Computed values

GaCdCuO3 (space group P3m1, no. 156), at 12 GPa by r2SCAN meta-GGA => relative volume variation -6.666 %
MoTi2N3 (space group I4/mmm, no. 139), at 8 GPa by DFT (PBEsol) => relative volume variation -2.339 %
Li2NiCo3O8 (space group R3m), at 6 GPa by DFT (PBE) => relative volume variation -3.939 %
SnHfO4 (space group P-4m2, no. 115), at 15 GPa by DFT (PBEsol) => relative volume variation -6.819 %
FeBiS3 (space group R3m, no. 160), at 4 GPa by DFT (PBEsol) => relative volume variation -9.716 %
Ga3AlP4 (space group R3m), at 4.5 GPa by DFT (PBE) => relative volume variation -4.999 %
ordered In0.25Ga0.25Al0.5N (space group P-6m2, no. 187), at 6 GPa by r2SCAN meta-GGA => relative volume variation -3.139 %
Al2InSc3N6 (space group P3m1, no. 156), at 6 GPa by DFT (PBEsol) => relative volume variation -2.569 %
matlockite-type BaFCl (space group P4/nmm, no. 129), at 1 GPa by r2SCAN meta-GGA => relative volume variation -1.979 %
Gd2SiWO8 (space group I-4, no. 82), at 4 GPa by DFT (PBEsol) => relative volume variation -2.398 %
Ti6HfC7 (space group R-3m, no. 166), at 4 GPa by DFT (PBE) => relative volume variation -1.567 %
ordered PbS0.2Te0.8 (space group I4/mmm, no. 139), at 0.5 GPa by DFT (PBE) => relative volume variation -1.219 %
ordered Sn2.5Ge0.5C2 (space group R3m, no. 160), at 5 GPa by DFT (PBEsol) => relative volume variation -5.417 %
Sr2ZrSnO6 (space group P4/mmm), at 3 GPa by DFT (PBE) => relative volume variation -1.926 %
ordered In0.25Ga0.75Se0.625S0.375 (space group P3m1, no. 156), at 1.5 GPa by PBE+D3(BJ) => relative volume variation -4.213 %
Zr2HfO6 (space group I4/mmm, no. 139), at 12 GPa by DFT (PBEsol) => relative volume variation -4.130 %
Cs2PbHgBr6 (space group P4/mmm), at 3 GPa by DFT (PBE) => relative volume variation -10.90 %
Bi2PrO4I (space group P4/mmm, no. 123), at 8 GPa by DFT (PBEsol) => relative volume variation -9.468 %
ZnSnS2 (space group P-6m2, no. 187), at 0.5 GPa by rev-vdW-DF2 => relative volume variation -2.644 %
ZnK6Se4 (space group P6_3mc, no. 186), at 1.5 GPa by r2SCAN meta-GGA => relative volume variation -5.945 %
ReWTe4 (space group P-6m2, no. 187), at 6 GPa by r²SCAN+rVV10 => relative volume variation -11.18 %
ordered KCl0.5Br0.5 (space group P4/mmm, no. 123), at 4.5 GPa by DFT (PBE) => relative volume variation -17.45 %
AuCdSb (space group P4/nmm, no. 129), at 1 GPa by DFT-LDA => relative volume variation -1.308 %
GaSb (space group I-4m2, no. 119), at 1 GPa by r2SCAN meta-GGA => relative volume variation -1.546 %